Computed values

At the DFT-LDA level, TiMoAl6 (space group P4/mmm) (+2% uniaxial strain along [001], other dimensions held) (remark: doubtful: it includes the strain energy of another functional's geometry) shows an energy relative to the unstrained structure of 15.07 meV atom⁻¹.